Calculated properties

formula & symmetry & theory & result \\
\hline
La$_6$Ge$_3$TeS$_2$ & C2/m, No. 12 & r2SCAN+rVV10 & states at the Fermi level per eV per atom of its element (S 3p) 0.037 \\
Ta3Mn8Ga & P3m1 & r²SCAN & volume 14 Å³/atom \\
Nb$_2$Ni$_3$Pt$_4$ & C2/m, No. 12 & r²SCAN & interband ε2 (3 eV) 29; interband ε2 (5 eV) 8.3 \\
Ba$_2$Au$_4$ZnIn$_3$ & P$\bar{4}$m2, No. 115 & r²SCAN & resistivity times mean free path along worst axis 21.5 ×10⁻¹⁶ Ω m² \\
Sc$_2$MnAl & P4/mmm, No. 123 & r²SCAN & net magnetic moment 0.8 μB/atom \\
Mn5As & Cmmm & r²SCAN & bulk modulus 76 GPa \\
CaNi4Si4 & I4/m & r²SCAN & permittivity at 633 nm (ε1) 15; permittivity at 633 nm (ε2) 22 \\
SrYPd2Ga2 & P-3m1 & r²SCAN & width of hyperbolic range 0.10 eV; mean interband ε2 from 800 to 2500 nm 25 \\